DFT results

Crystal, System, Theory, Remark, Result
the aqueous cleavage of the Si-O bond of Si(OSiH3)3-OH (a cluster model of SiO2) by water (helped by ethylenediamine), "3 further explicit waters, etchant at 1 mol/L, associative path", LC-ωPBE-D3(BJ)/SMD//B3LYP-D4, this method missed its lab check; the change with temperature is unreliable, "log₁₀(k_TST/s⁻¹) per bond (80 °C, [etchant] = 1 M) 3.7"
wet chemical oxidation of the Si-Ge bond in SiGe (cluster model Si(GeH3)3-GeH3) by aqueous H2SO5, "3 more explicit waters, c(etchant) = 1 mol/L, etchant preassembled, oxidation in one step", PBE0-D3(BJ)/SMD//B3LYP-D4, this method missed its lab check; the change with temperature is unreliable; ωB97M-V's barriers for Ge and SiGe are far above those from measured etch rates, per-bond log10 TST rate (rate in s⁻¹) for 1 M preassociated etchant at T = 80 °C -6.1; per-bond log10 TST rate (rate in s⁻¹) for 1 M preassociated etchant at T = 130 °C -4.9
"aqueous cleavage of the In-O bond of In(OH)2(H2O)-OZn(OH)(H2O)2 (a cluster model of an oxide of In, Ga, Zn or Sn, such as IGZO or ITO) by acid hydrolysis with H3O⁺", "with 3 extra water molecules treated explicitly, 1 mol L⁻¹ etchant, via hydrolysis", PBE0-D3(BJ)/SMD//B3LYP-D4, "this method missed its lab check; the change with temperature is unreliable; the metal has fewer neighbors than in many solids, so may react far more easily than its film; the metal may hold too few waters; ωB97M-V's barriers on metals are below measured ones; forms with a further bridge, which can be much lower, were left out", "log₁₀(k_TST/s⁻¹) per bond (80 °C, [etchant] = 1 M) 8.1; log₁₀(k_TST/s⁻¹) per bond (160 °C, [etchant] = 1 M) 8.7"
"Ta–O bond scission in TaO(OH)2-OTaO(OH)2, a molecular model of Ta2O5, via acidic hydrolysis with H3O⁺ in water", "with 2 extra water molecules treated explicitly, 1 mol L⁻¹ etchant, via hydrolysis", ωB97M-V/C-PCM//B3LYP-D4, "this method missed its lab check; the change with temperature is unreliable; rough, as its top isn't a saddle; the metal has fewer neighbors than in many solids, so may react far more easily than its film; the metal may hold too few waters; ωB97M-V's barriers on metals are below measured ones; forms with a further bridge, which can be much lower, were left out", "log₁₀(k_TST/s⁻¹) per bond (80 °C, [etchant] = 1 M) 0.3; log₁₀(k_TST/s⁻¹) per bond (160 °C, [etchant] = 1 M) 2.8"
"solution-phase (water) oxidation of the Si-C bond of Si(OH)2F-CH3, a low-k organosilicate cluster model, by ethaneperoxoic acid", "3 extra explicit H2O, [etchant] = 1 M, multistep oxidation pathway", r2SCAN-D4/SMD//B3LYP-D4, "this method missed its lab check; the change with temperature is unreliable; B3LYP-D4 and ωB97M-V disagree, so the saddle may be misplaced", "log₁₀(k_TST/s⁻¹) per bond (80 °C, [etchant] = 1 M) -1.4"
"cleavage by OH⁻ with N(CH3)4⁺ of the Si–N bond of Si(OSiH3)2(NH2)–NHSiH3, a silicon oxynitride cluster, in aqueous medium", "associative mechanism, 3 additional explicit waters, preformed etchant complex at 1 mol/L", r2SCAN-D4/SMD//B3LYP-D4, "this method missed its lab check; the change with temperature is unreliable; probably overstates the barrier, as another protonated group would leave first; ωB97M-V's Si-N barriers are far below those from measured etch rates", per-bond log10 TST rate (rate in s⁻¹) for 1 M preassociated etchant at T = 80 °C 4.5
"Ga-O bond cleavage by H3PO4 in aqueous solution in Ga(OH)2(H2O)-OIn(OH)2(H2O) (a cluster model for In, Ga, Zn or Sn oxides such as IGZO or ITO)", "with 3 extra explicit water molecules and 1 M etchant, route where the new group first attaches to the metal", PBE0-D3(BJ)/SMD//B3LYP-D4, "this method missed its lab check; the metal has fewer neighbors than in many solids, so may react far more easily than its film; the metal may hold too few waters; ωB97M-V's barriers on metals are below measured ones; forms with a further bridge, which can be much lower, were left out", "log₁₀(k_TST/s⁻¹) per bond (25 °C, [etchant] = 1 M) 4.4"
H3PO4-mediated water attack that cleaves the Si–O bond of Si(CH3)2F-OSiH3 (a molecular model of a low-κ organosilicate) in aqueous solution, "1 M etchant, 3 more waters treated explicitly, associative channel", LC-ωPBE-D3(BJ)/SMD//B3LYP-D4, this method missed its lab check; the change with temperature is unreliable, "log₁₀(k_TST/s⁻¹) per bond (80 °C, [etchant] = 1 M) -1.5; log₁₀(k_TST/s⁻¹) per bond (160 °C, [etchant] = 1 M) -0.8"